First-principles data

trigonal VSn2Pt2Se10 (vanadium tin platinum selenide) (P-3m1, No. 164) was studied in rVV10, where its a equals 3.825 Å and its cell parameter along the c axis equals 28.12 Å.
P-site Si in dugganite-type Mn3Pb3P2TeO14 (1/4 substitution) was studied in HSE (remark: not the ground state), where its a equals 8.579 Å, its cell parameter along the c axis equals 5.292 Å, its mean distance between the dopant and its 4 nearest neighbours equals 1.637 Å and its volume change per atom equals -1.282 %.
W-site Cr (site 3 of 3) in monoclinic Ta-W-Al compound Ta6W5Al (C2/m, No. 12) (1/10 substitution) was studied in r²SCAN, where its a equals 7.861 Å, its cell parameter along the b axis equals 13.70 Å, its cell parameter along the c axis equals 4.539 Å, its mean distance between the dopant and its 14 nearest neighbours equals 2.956 Å and its volume change per atom equals -0.983 %.
Within r²SCAN, Zn-site Mo in wurtzite zinc telluride (1/18 substitution) (remark: doubtful: a missing or small moment may come from starting with too little spin, or none) is found to have an a of 4.318 Å, a cell parameter along the c axis of 7.109 Å, a mean distance between the dopant and its 4 nearest neighbours of 2.656 Å and a volume change per atom of 0.371 %.
monoclinic Co-Pd-Ni compound CoPdNi4 (C2/m, No. 12) was studied in GGA-PBEsol, where its a equals 10.78 Å, its cell parameter along the b axis equals 2.532 Å, its cell parameter along the c axis equals 5.059 Å, its volumetric mass density equals 9.895 g/cm^3, its average nearest-neighbour interatomic distance equals 2.454 Å and its mean interatomic distance between cobalt and its 12 nearest neighbouring atoms equals 2.511 Å.
Within HSE, Sc-site Lu in thortveitite-type scandium pyrogermanate (1/8 substitution) is found to have an a of 6.580 Å, a cell parameter along the b axis of 8.729 Å, a cell parameter along the c axis of 4.915 Å, a mean distance between the dopant and its 6 nearest neighbours of 2.258 Å and a volume change per atom of 0.638 %.
Within r²SCAN, NbAu2Ag (P4/mmm) is found to have an a of 2.900 Å, a cell parameter along the c axis of 8.259 Å, a volumetric mass density of 14.22 g/cm^3, an average nearest-neighbour interatomic distance of 2.888 Å and a minimum interatomic distance of 2.884 Å.
monoclinic V6C5 (C2/m) was studied in r²SCAN, where its a equals 5.090 Å, its cell parameter along the b axis equals 8.781 Å and its cell parameter along the c axis equals 5.067 Å.
Bi2Te3-type diindium tritelluride (R-3m, No. 166) was studied in r²SCAN+rVV10, where its a equals 4.269 Å and its cell parameter along the c axis equals 29.30 Å. Experiment gives In2Te3 (R-3m) a = 4.27, c = 29.65 Å (tetradymite type, high-pressure phase).
Within r²SCAN, Al-site Cu in B8 aluminum arsenide (doped with 5.56% copper) is found to have an a of 3.757 Å, a cell parameter along the c axis of 5.888 Å, a mean distance between the dopant and its 6 nearest neighbours of 2.617 Å and a volume change per atom of -0.448 %.
Within r²SCAN, rhombohedral In7P2As4Sb (R3m, No. 160) is found to have an a of 4.323 Å and a cell parameter along the c axis of 74.25 Å.
Cd-site Al in orthorhombic Zn2Cd2SSe3 (Amm2, No. 38) (1/8 substitution) was studied in r²SCAN, where its a equals 4.105 Å, its cell parameter along the b axis equals 8.231 Å, its cell parameter along the c axis equals 11.72 Å, its mean distance between the dopant and its 4 nearest neighbours equals 2.401 Å and its volume change per atom equals -0.125 %.
Ni-site Cu (site 3 of 4) in monoclinic Ca-Y-Ni compound CaY3Ni8 (Cm, No. 8) (1/24 substitution) was studied in r²SCAN, where its a equals 8.717 Å, its cell parameter along the b axis equals 5.045 Å, its cell parameter along the c axis equals 8.741 Å, its mean distance between the dopant and its 6 nearest neighbours equals 2.527 Å and its volume change per atom equals 0.409 %.
CuAlSSe (I212121) was studied in r²SCAN, where its a equals 5.435 Å, its cell parameter along the b axis equals 5.447 Å and its cell parameter along the c axis equals 10.77 Å.
Co-site Cu in tetragonal Ru-Co-Al compound Ru3CoAl4 (P4/mmm, No. 123) (1/4 substitution) was studied in r²SCAN, where its a equals 2.967 Å, its cell parameter along the c axis equals 11.74 Å, its mean distance between the dopant and its 8 nearest neighbours equals 2.583 Å and its volume change per atom equals 0.795 %.
Within r²SCAN, P substituting for O in Li2O (Pnma) (25% P) is found to have an a of 5.302 Å, a cell parameter along the b axis of 2.936 Å, a cell parameter along the c axis of 7.371 Å, a mean distance between the dopant and its 7 nearest neighbours of 2.590 Å and a volume change per atom of 26.36 %.
Within r²SCAN, orthorhombic Si2GeSn (Fmm2, No. 42) is found to have an a of 4.055 Å, a cell parameter along the b axis of 9.710 Å, a cell parameter along the c axis of 10.33 Å, a volumetric mass density of 4.041 g/cm^3, an average nearest-neighbour interatomic distance of 2.450 Å and a minimum pair distance r_min (H atoms omitted) of 2.391 Å.
Si-site Ir (site 2 of 2) in beta-iron disilicide (1/16 substitution) was studied in r²SCAN (remark: doubtful), where its a equals 9.931 Å, its cell parameter along the b axis equals 7.747 Å, its cell parameter along the c axis equals 7.814 Å, its mean distance between the dopant and its 9 nearest neighbours equals 2.494 Å and its volume change per atom equals 2.506 %.
Within GGA-PBEsol, Sr-site Ta in monoclinic strontium tungstate (SrWO4) (C2/c, No. 15) (1/4 substitution) is found to have an a of 7.245 Å, a cell parameter along the b axis of 10.92 Å, a cell parameter along the c axis of 5.110 Å, a mean distance between the dopant and its 8 nearest neighbours of 2.108 Å and a volume change per atom of -13.96 %.
orthorhombic YPt2Ge (yttrium platinum germanide) (Pnma, No. 62) was studied in r²SCAN, where its a equals 7.358 Å, its cell parameter along the b axis equals 7.049 Å and its cell parameter along the c axis equals 5.623 Å.
Within r²SCAN, Si-site Bi in chalcopyrite zinc silicon phosphide (I-42d, No. 122) (1/8 substitution) is found to have an a of 5.419 Å, a cell parameter along the c axis of 10.64 Å, a mean distance between the dopant and its 4 nearest neighbours of 2.631 Å and a volume change per atom of 3.522 %.
Zn-site Ga in monoclinic La-Pt-Zn compound La2Pt3Zn2 (P2_1/m, No. 11) (1/8 substitution) was studied in r²SCAN, where its a equals 4.124 Å, its cell parameter along the b axis equals 7.498 Å, its cell parameter along the c axis equals 9.745 Å, its mean distance between the dopant and its 10 nearest neighbours equals 2.911 Å and its volume change per atom equals 0.177 %.
Within r²SCAN, Cd-site Au (site 1 of 2) in rhombohedral Cd2HgSe3 (cadmium mercury selenide) (R3, No. 146) (1/8 substitution) is found to have an a of 7.484 Å, a cell parameter along the c axis of 21.33 Å, a mean distance between the dopant and its 4 nearest neighbours of 2.584 Å and a volume change per atom of -1.065 %.
rock-salt zirconium mononitride (Fm-3m, No. 225) was studied in r²SCAN, where its a equals 4.588 Å, its volumetric mass density equals 7.238 g/cm^3, its average nearest-neighbour interatomic distance equals 2.294 Å and its minimum interatomic distance equals 2.294 Å. In experiments on ZrN (Fm-3m), a = 4.56 Å (NaCl type) and the density is 7.32 g/cm³ (cubic, 293 K).